DFT results

[DFT-r2SCAN] ZnTa2 (I4/mmm), without spin polarization: volume = 16.6 Å3/atom
[r²SCAN+rVV10] Rh3LuB2 (P6/mmm), wavelength: 633, thickness: 10: lowest principal plasma energy = 2.86 eV, spectral reflectance at 633 nm = 57 %, Q_LSP (−ε′/ε″) at 633 nm = 0.07, lightness in CIE L*a*b* colour space = 78, color coordinate a* = 0.00, b* value = 6